Simulation summary

Calculations on tritin tetroxide (Pbam) with r2SCAN meta-GGA yield a conduction-band effective mass along c of 0.31 m0, an electron effective mass along [010] of 0.78 m0 and an electron effective mass along a of 1.6 m0.
Calculations on ZnK₂GeTe₄ (I4̄2m) with r2SCAN+rVV10 yield an in-plane (ab) electron effective mass of 0.31 m0 and a conduction-band effective mass along c of 0.32 m0.